Simulation summary

## CdTa₂C (P6₃/mmc, #194)
DFT-HSE06 results
E_form: -0.5 eV atom⁻¹

## AlGa3P2Sb2 (Pm)
DFT-PBEsol results
polycrystalline P-wave velocity: 4.987 km s⁻¹
polycrystalline shear wave velocity: 2.842 km s⁻¹
Debye temperature derived from elastic moduli: 325.6 K

## AlNi₂Y (P6₃/mmc, #194)
DFT-HSE06 results
DOS within ~0.2 eV of EF: 0.475 states/eV per atom

## Mg2Zn4Sb3As (Cm)
DFT-PBEsol results
calculated E_gap: 0.0 eV

## InKS (Cmcm, #63)
DFT-PBEsol results
V/N: 29 A^3/atom

## Cd₂Mg₂STe₃ (Cm, #8)
DFT-r2SCAN results
E_form: -0.9 eV atom⁻¹

## Ga₂Zn₂AlBa (P3̄m1, #164)
optB88-vdW results
remark: doubtful
DOS within ~0.2 eV of EF: 0.467 states/eV per atom

## LaBa₃ (Pmm2, #25)
DFT-PBEsol results
lowest ω_opt(Γ) (< 0 if imaginary): 32.70 cm^-1
λe-ph: 1.035
electron mean free path at 300 K: 1.967 nm

## SnB₂O₃F₂ (P31m, #157)
r²SCAN+rVV10 results
hole effective mass (harmonic mean over directions): 1.530 m_e

## LaK₂RbI₆ (R3, #146)
MACE-MPA-0 (machine-learned potential) results
lowest ω_opt(Γ) (< 0 if imaginary): 21.54 cm^-1

## AlGa₃As₂N₂ (Cmm2, #35)
TASK results
DOS within ~0.2 eV of EF: 0.053 states/eV per atom

## Ge3N4 (I-43d)
DFT-HSE06 results
calculated lowest direct band-gap energy E_dir: 3.514 eV

## HfSn2Te6 (P-3m1), +2% biaxial strain in the (0001) plane
r²SCAN+D3(BJ) results
remark: without LO-TO splitting
highest optical phonon frequency at Γ: 195 cm^-1

## Hf₃Si₂ (P4/mbm, #127), -2% (110) biaxial strain
DFT-PBEsol results
DOS within ~0.2 eV of EF: 0.667 states/eV per atom
total energy per atom referenced to zero strain: 12.64 meV atom⁻¹
average in-plane stress (σxx + σyy)/2 (tensile > 0): -6.027 GPa

## wurtzite BeO (P63mc), +1.5% biaxial strain in the (11-20) plane
DFT-r2SCAN results
strain perpendicular to the (112̄0) plane: -0.627 %

## Ga₂Cs₂As₂O (C2/m, #12)
PBEsol+D3 results
electron effective mass: 0.27 m_e